Crystal; Symmetry; Case; Functional; Remark; Isotropic ²⁹Si hyperfine coupling a [MHz]; Axial ²⁹Si hyperfine coupling b (A∥ = a + 2b) [MHz]
4H-SiC; -; Mg-H pair (Mg_Si–H_i), 4H polytype, charge +1, spin 1, on the quasi-cubic site of Si, about Cs symmetry, nucleus: Si with 4 C at 1.87 to 1.89 Å, 1.87 Å from the atom with the most spin, mean of 2 alike; r2SCAN on HSE06 geometries; the isotropic part lacks core polarization; 10.6; -0.69
beta-Si3N4; P63/m; interstitial Si, charge -1, spin 1/2, about Cs symmetry, nucleus: Si with 4 N at 1.83 to 1.84 Å and 1 Si at 2.28 Å, 2.28 Å from the atom with the most spin; HSE06 hybrid DFT; the isotropic part lacks core polarization; 20.9; 0.77
alpha-quartz SiO2; No. 154; vacant Si site (VSi), charge -3, spin 1/2, about C1 symmetry, nucleus: Si with 4 O at 1.61 to 1.62 Å, part of the defect, 3.88 Å from the atom with the most spin; DD-PBE0 on HSE06 geometries; "HSE06, which gave the structure, may spread the hole too far; the isotropic part lacks core polarization"; 0.01; -0.23
c-Si; -; Pt-H pair (Pt_Si–H_i), charge 0, spin 1/2, about Cs symmetry, nucleus: Si with 4 Si at 2.35 to 2.36 Å, 5.94 Å from the atom with the most spin, mean of 2 alike; PBEsol on HSE06 geometries; the isotropic part lacks core polarization; -21.5; -4.19
Si2N2O; No. 36; B-vacancy pair (BSi–VN), charge -1, spin 1/2, about C1 symmetry, nucleus: Si with 1 O at 1.64 Å and 3 N at 1.71 to 1.75 Å, 4.84 Å from the atom with the most spin; DD-PBE0 on HSE06 geometries; "this charge is never the stable one; the isotropic part lacks core polarization"; -25.0; -1.71